According to r2SCAN, without spin-orbit coupling, over all directions, Ga$_{8}$In$_{9}$Cu$_{18}$GdO$_{36}$ (P$\bar{3}$m1) has an electron effective mass m* of 0.51 m₀. According to r2SCAN, without spin-orbit coupling, over all directions, Ga$_{16}$In$_{8}$AsN$_{23}$ (Pm) has an electron effective mass m* of 0.13 m₀. At the r2SCAN+rVV10, without spin-orbit coupling, over all directions level, GeSi$_{2}$O$_{6}$ (Pbcn) shows an electron effective mass m* of 0.44 m₀. According to r2SCAN, without spin-orbit coupling, over all directions, ordered W$_{0.5}$Mo$_{0.5}$As$_{2}$Te$_{2}$ (Pmma) has an electron effective mass m* of 0.53 m₀. According to r2SCAN, over all directions, NaPtAsSeS (P21) has an electron effective mass m* of 0.57 m₀. At the r2SCAN, without spin-orbit coupling, over all directions level, ZnBeS2 (Pca21) shows an electron effective mass m* of 0.48 m₀. According to HSE06 with spin-orbit coupling where it matters, over all directions, 2H-CuYO$_{2}$ (P6$_{3}$/mmc) has an electron effective mass m* of 0.79 m₀. According to r2SCAN, without spin-orbit coupling, over all directions, CaO (I4/m) has an electron effective mass m* of 1.20 m₀. Experimentally, CaO (phase not stated) has an electron mass of 0.68 m_e (700 to 800 K, polaron, Hall mobility). At the r2SCAN, without spin-orbit coupling, over all directions level, HgAg$_{2}$GeS$_{4}$ (Pc) shows an electron effective mass m* of 0.15 m₀. According to r2SCAN, cubic Si$_{3}$N$_{4}$ has an electron effective mass m* of 0.40 m₀. Experiment gives Si3N4 (amorphous) an electron mass of 0.5 m_e (film, approximate value). At the r2SCAN+rVV10 level, PbGaF7 (Imma) shows an electron effective mass m* of 0.76 m₀. At the r2SCAN level, Ta$_{4}$K$_{6}$O$_{13}$ (P4/mmm) shows an electron effective mass m* of 1.30 m₀. At the r2SCAN+rVV10 level, PrLiO$_{2}$ (P2$_{1}$/c) shows an electron effective mass m* of 1.28 m₀. At the r2SCAN, without spin-orbit coupling, over all directions level, Al$_{2}$BeSiN$_{4}$ (Pmn2$_{1}$) shows an electron effective mass m* of 0.55 m₀. According to HSE06 with spin-orbit coupling where it matters, over all directions, Ga$_{2}$Ge$_{2}$O$_{7}$ (P2/m) has an electron effective mass m* of 0.29 m₀. At the r2SCAN+rVV10 level, InSiAsO$_{6}$ (P312) shows an electron effective mass m* of 0.31 m₀. According to HSE06 with spin-orbit coupling where it matters, over all directions, BaMg3Ga2Ge2O10Cl2 (C2) (carriers: electrons) has an electron effective mass m* of 0.38 m₀. At the r2SCAN+rVV10, without spin-orbit coupling, over all directions level, TiGe2O6 (P42/mnm) shows an electron effective mass m* of 1.05 m₀. According to r2SCAN, BeSiN$_{2}$ (Pca2$_{1}$) has an electron effective mass m* of 0.45 m₀. At the r2SCAN, without spin-orbit coupling, over all directions level, CdLi$_{2}$GeS$_{4}$ (I$\bar{4}$) shows an electron effective mass m* of 0.81 m₀. According to r2SCAN, without spin-orbit coupling, over all directions, AlLaSrGeO$_{6}$ (F$\bar{4}$3m) has an electron effective mass m* of 0.38 m₀. At the r2SCAN+rVV10 level, VInI$_{3}$ (P6$_{3}$/mmc) shows an electron effective mass m* of 0.77 m₀. According to HSE06 with spin-orbit coupling where it matters, over all directions, Tl$_{2}$GeO$_{3}$ (C2/c) (carriers: electrons) has an electron effective mass m* of 0.57 m₀. At the r2SCAN+rVV10 level, FO4STl (C2/c, No. 15) shows an electron effective mass m* of 0.81 m₀.